Q: What does DFT-r2SCAN give for Ga8Fe4Lu (I4/mmm, tetragonal) (remark: the magnetic order is undecided)?
A: The total magnetic moment per atom is 0.7 μB per atom.

Q: What does DFT-r2SCAN give for LaWO3 (Pnma)?
A: The total magnetic moment per atom is 0.0 μB per atom.

Task: estimate the r2SCAN+rVV10 result for AgKO (I4/mmm, tetragonal).
Answer: total magnetic moment per atom 0.0 μB per atom

Task: estimate the DFT-r2SCAN result for YTl2NaF6 (Fm-3m, cubic).
Answer: total magnetic moment per atom 0.0 μB per atom

Q: What does DFT-r2SCAN give for HfPtGa (F-43m)?
A: The total magnetic moment per atom is 0.2 μB per atom.

Task: estimate the DFT-r2SCAN result for WLaC2 (Pnma, orthorhombic).
Answer: total magnetic moment per atom 0.0 μB per atom

Task: estimate the r2SCAN+U result for TiKCl3 (C2/m, monoclinic).
Answer: total magnetic moment per atom 0.0 μB per atom

Q: What does DFT-PBE give for Cu2Pt15Hf3 (P4mm, tetragonal)?
A: The total magnetic moment per atom is 0.0 μB per atom.

Task: estimate the DFT-r2SCAN result for BeBaPH (P3m1, trigonal).
Answer: total magnetic moment per atom 0.0 μB per atom

Q: What does DFT-HSE06 give for Rb2Pt3O4 (R-3m)?
A: The total magnetic moment per atom is 0.0 μB per atom.

Q: What does r2SCAN+U give for Fe2O3 (Cm, monoclinic)?
A: The total magnetic moment per atom is 0.0 μB per atom.
Experiment gives Fe2O3 (γ) a saturation moment per atom of 0.46 μB.

Task: estimate the DFT-PBEsol result for Rh6NaGe4 (P-6m2, hexagonal).
Answer: total magnetic moment per atom 0.0 μB per atom